First-principles data

monoclinic AgLi2FrS2 [#12]; PBE0 (remark: doubtful: it includes the strain energy of another functional's geometry); ΔH_mix relative to FrLi3S2 (P-3m1) and FrAg3S2 (P-3m1): -19.53 meV/atom